When the reaction O-H* + Hf(MeCp)2Me(OMe) → O-Hf(MeCp)2(OMe)* + CH4 (Hf(MeCp)2Me(OMe) = methoxo(methyl)bis(methylcyclopentadienyl)hafnium) on amorphous InGaZnO4 with 6.9 OH per nm² (1.16 nm² cell) is calculated with rev-vdW-DF2//r²SCAN+rVV10 (remark: r2SCAN+rVV10 missed its lab check on barriers; one patch of a glass that a learned potential made; the slab has a lower form), the activation barrier relative to the adsorbed state is 0.58 eV and the TS energy relative to separated reactants is -0.78 eV. When the reaction O-H* + Ru(PhEt)(Et-chd) → O-Ru(PhEt)(Et-chd·H)* (Ru(PhEt)(Et-chd) = (1-ethyl-1,4-cyclohexadiene)(ethylbenzene)ruthenium) on 4H-SiC(0001) with each outermost Si atom capped by a single OH (0.98 nm² cell) is calculated with r²SCAN+rVV10 (remark: this method missed its lab check on barriers; a lower path may exist; crowded by its periodic images; on the hexagonally stacked one of this polytype's two terraces), the activation barrier relative to the adsorbed state is 2.01 eV and the TS energy relative to separated reactants is 1.11 eV. When the reaction Si-H* + MoOCl4 → Si-MoOCl3* + HCl on Si(110), with one H on each top Si atom (1.25 nm² cell) is calculated with r²SCAN+rVV10 (remark: not checked against measurements), the energy of the adsorbed products relative to the separated reactants is 0.49 eV, the reaction energy to the fully separated products, referenced to the separated reactants is 0.71 eV, the ΔEr for non-interacting reactants going to non-interacting products, with the surface annealed is 0.45 eV and the gaseous product desorption energy is 0.23 eV. We ran r²SCAN+rVV10 on the reaction Hf(NMe2)4 → HfC8H24N4(H)* (in which the surface's O-H bond parts, with what it took from the surface in brackets; Hf(NMe2)4 = tetrakis(dimethylamido)hafnium) at a full inhibitor layer of pinacolborane (bound by HBpin + H* → BC6H12O2* + H2; 3.3 per nm²) on amorphous HfO2 with 6.7 OH per nm² (1.19 nm² cell) (remark: not checked against measurements; one patch of a glass that a learned potential made) and found that its energy of the adsorbed products relative to the separated reactants is 1.26 eV. When the reaction C3H7O* → C3H7* + O* at a full inhibitor layer of isopropanol (bound by iPrOH → C3H7O* + ½ H2; 3.4 per nm²) on clean Cu(111) (1.48 nm² cell) is calculated with rev-vdW-DF2//r²SCAN+rVV10 (remark: r2SCAN+rVV10 missed its lab check on layers' densities and losses; the products may lie far above their lowest places), the reaction energy to the adsorbed products is 1.41 eV. We ran HSE06-D3(BJ)//r²SCAN+rVV10 on the reaction O-H* + Ru(C6H6)(chd) → O-Ru(chd)(C6H6·H)* (Ru(C6H6)(chd) = (benzene)(1,3-cyclohexadiene)ruthenium) on β-Si3N4(0001) with 6.0 OH and 6.0 NH per nm² (1.50 nm² cell) (remark: not checked against measurements; the slab has a lower form) and found that its energy of the adsorbed products relative to the separated reactants is 0.39 eV. We ran optB88-vdW//r²SCAN+rVV10 on the reaction MoCl5 → MoCl4* + Cl* at a full inhibitor layer of CF3C2H4SH (bound by CF3C2H4SH → C3H4SF3* + ½ H2; 5.6 per nm²) on pristine (100) surface of TiN (1.78 nm² cell) (remark: not checked against measurements; the top may be a constrained point on the way into the layer) and found that its TS energy relative to separated reactants is 4.65 eV and its TS energy on the inhibited surface relative to that on the uninhibited surface, each at its best site is 9.71 eV. We ran HSE06-D3(BJ)//r²SCAN+rVV10 on Mo(CO)6 adsorbed on hydroxylated rutile SnO2(110), with 4.7 terminal OH and 4.7 bridging OH per nm² (1.29 nm² cell) (remark: not checked against measurements; sensitive to the slab's thickness) and found that its energy of molecular adsorption, with negative values meaning bound is -0.52 eV. We ran transition-state theory on r²SCAN+rVV10 on H2 adsorbed on a full inhibitor layer of aniline (bound by aniline → C6H6N* + ½ H2; 2.7 per nm²) on clean W(110) (1.48 nm² cell, gas at 10 Pa) (remark: this method missed its lab check on layers' densities and losses) and found that its common logarithm of the fraction of sites occupied by the intact molecule at equilibrium at 250 °C, disregarding reactions is -7.5. We ran r²SCAN+rVV10 on the reaction HfCpCl3 → HfCl3* + C5H5* (HfCpCl3 = trichloro(cyclopentadienyl)hafnium) on clean Co(0001) (0.84 nm² cell) (remark: not checked against measurements) and found that its energy of the adsorbed products relative to the separated reactants is -2.32 eV. We ran transition-state theory on rev-vdW-DF2//r²SCAN+rVV10 on bis(ethylcyclopentadienyl)ruthenium adsorbed on a full inhibitor layer of butylphosphonic acid (bound by BuPO3H2 + OH* → PC4H10O3* + H2O; 3.4 per nm²) on Mo native oxide, modeled as a-MoO3 with 4.1 OH/nm² (1.46 nm² cell) (remark: not checked against measurements; one patch of a glass that a learned potential made; with estimated vibrations) and found that its 150 °C rate constant for desorption as the intact molecule, as log10(k/s⁻¹) is 12.4. When bis(ethylcyclopentadienyl)ruthenium adsorbed on a full inhibitor layer of aniline (bound by aniline + OH* → C6H6N* + H2O; 3.8 per nm²) on disordered RuO2 layer on Ru(0001), with 3.8 OH per nm² (a model of ruthenium's native oxide) (1.57 nm² cell) is calculated with transition-state theory on r²SCAN+rVV10 (remark: not checked against measurements; one patch of a glass that a learned potential made; with estimated vibrations), the log₁₀ of the Arrhenius prefactor for desorption of the intact molecule, in s⁻¹, at 250 °C is 18.2.